r2SCAN+rVV10 run on orthorhombic BaSn₂Bi (No. 63) finished: Ba 5p orbital occupancy per atom = 6.0, band center ε_5p − EF of occupied Ba states = -13.62 eV, Sn 5s orbital occupancy per atom = 1.7, band center ε_5s − EF of occupied Sn states = -6.72 eV, Sn 5p orbital occupancy per atom = 2.7, band center ε_5p − EF of occupied Sn states = -2.22 eV
DFT (r2SCAN) run on monoclinic RaSrLuBiO₆ (No. 7) finished: Bi 6p orbital occupancy per atom = 1.1, occupied Bi 6p band center relative to the valence band maximum = -3.80 eV, O 2p orbital occupancy per atom = 5.1, occupied O 2p band center relative to the valence band maximum = -1.57 eV
r2SCAN+rVV10 run on orthorhombic BaH₂Br₄ (No. 43) finished: Ba 5p orbital occupancy per atom = 6.0, occupied Ba 5p band center relative to the valence band maximum = -11.56 eV, H 1s orbital occupancy per atom = 0.6, occupied H 1s band center relative to the valence band maximum = -5.01 eV, Br 4p orbital occupancy per atom = 5.5, occupied Br 4p band center relative to the valence band maximum = -1.43 eV
DFT (r2SCAN) run on rhombohedral La₄MgZn₂Ga (No. 166) finished: Ga 4s orbital occupancy per atom = 1.2, band center ε_4s − EF of occupied Ga states = -5.88 eV, Ga 4p orbital occupancy per atom = 2.1, band center ε_4p − EF of occupied Ga states = -1.29 eV
DFT (r2SCAN) run on cubic TiCrIrGa (No. 216) finished: Ti 3d orbital occupancy per atom = 2.9, band center ε_3d − EF of occupied Ti states = -2.82 eV, Cr 3d orbital occupancy per atom = 5.1, band center ε_3d − EF of occupied Cr states = -2.46 eV, Ir 5d orbital occupancy per atom = 8.0, band center ε_5d − EF of occupied Ir states = -3.93 eV
DFT (r2SCAN) run on tetragonal Ba₂LuO₃Br (No. 129) finished: Ba 5p orbital occupancy per atom = 5.9, occupied Ba 5p band center relative to the valence band maximum = -11.20 eV, Lu 5d orbital occupancy per atom = 1.4, occupied Lu 5d band center relative to the valence band maximum = -2.05 eV, Lu 4f orbital occupancy per atom = 14, occupied Lu 4f band center relative to the valence band maximum = -1.53 eV
r2SCAN+rVV10 run on monoclinic CsDy(C₂O₄)(SO₄)·H₂O (No. 14) finished: Cs 5p orbital occupancy per atom = 6.0, occupied Cs 5p band center relative to the valence band maximum = -5.54 eV, Dy 5d orbital occupancy per atom = 1.2, occupied Dy 5d band center relative to the valence band maximum = -4.15 eV, H 1s orbital occupancy per atom = 0.4, occupied H 1s band center relative to the valence band maximum = -6.83 eV
r2SCAN+rVV10 run on Ag2ZnAlSe4 (I-4) finished: Ag 4d orbital occupancy per atom = 9.8, band center ε_4d − EF of occupied Ag states = -3.36 eV, Zn 3d orbital occupancy per atom = 10, band center ε_3d − EF of occupied Zn states = -6.55 eV, Al 3p orbital occupancy per atom = 1.7, Se 4p orbital occupancy per atom = 4.8
r2SCAN+rVV10 run on hexagonal InSnSb (No. 186) finished: In 5s orbital occupancy per atom = 1.4, band center ε_5s − EF of occupied In states = -4.92 eV, In 5p orbital occupancy per atom = 1.6, Sn 5s orbital occupancy per atom = 1.5, band center ε_5s − EF of occupied Sn states = -7.12 eV, Sn 5p orbital occupancy per atom = 2.3
DFT (r2SCAN) run on Ca3Zr2SnN6 (C2/m) finished: Zr 4d orbital occupancy per atom = 2.0, occupied Zr 4d band center relative to the valence band maximum = -2.65 eV, Sn 5s orbital occupancy per atom = 1.0, occupied Sn 5s band center relative to the valence band maximum = -7.93 eV, Sn 5p orbital occupancy per atom = 1.2, occupied Sn 5p band center relative to the valence band maximum = -3.56 eV
r2SCAN+rVV10 run on BaCaRhGa (R3m) finished: Ba 5p orbital occupancy per atom = 6.0, band center ε_5p − EF of occupied Ba states = -14.21 eV, Rh 4d orbital occupancy per atom = 8.7, band center ε_4d − EF of occupied Rh states = -2.37 eV, Ga 4s orbital occupancy per atom = 1.5, band center ε_4s − EF of occupied Ga states = -6.65 eV
r2SCAN+rVV10 run on triclinic SbI₃Br₂Cl₆ (No. 2) finished: Sb 5s orbital occupancy per atom = 1.3, occupied Sb 5s band center relative to the valence band maximum = -11.15 eV, Sb 5p orbital occupancy per atom = 2.2, I 5p orbital occupancy per atom = 4.7, occupied I 5p band center relative to the valence band maximum = -2.29 eV, Br 4p orbital occupancy per atom = 5.2
DFT (r2SCAN) run on orthorhombic Np₃(SH)S₅ (No. 36) finished: Np 6d orbital occupancy per atom = 2.1, Np 5f orbital occupancy per atom = 4.0, band center ε_5f − EF of occupied Np states = -1.07 eV, H 1s orbital occupancy per atom = 0.5, band center ε_1s − EF of occupied H states = -6.37 eV, S 3p orbital occupancy per atom = 4.5
DFT (r2SCAN) run on cubic Pd₂AuBi (No. 225) finished: Pd 4d orbital occupancy per atom = 9.4, band center ε_4d − EF of occupied Pd states = -2.78 eV, Au 5d orbital occupancy per atom = 9.7, band center ε_5d − EF of occupied Au states = -4.34 eV, Bi 6s orbital occupancy per atom = 1.8, band center ε_6s − EF of occupied Bi states = -11.19 eV
r2SCAN+rVV10 run on monoclinic LiCe₂Br₈ (No. 12) finished: Ce 5d orbital occupancy per atom = 1.8, Ce 4f orbital occupancy per atom = 1.1, band center ε_4f − EF of occupied Ce states = -0.86 eV, Br 4p orbital occupancy per atom = 5.3, band center ε_4p − EF of occupied Br states = -2.26 eV
r2SCAN+rVV10 run on monoclinic C₈H₁₀N₈O₂ (No. 14) finished: C 2p orbital occupancy per atom = 2.7, occupied C 2p band center relative to the valence band maximum = -4.77 eV, H 1s orbital occupancy per atom = 0.5, occupied H 1s band center relative to the valence band maximum = -6.43 eV, O 2p orbital occupancy per atom = 5.1, occupied O 2p band center relative to the valence band maximum = -3.62 eV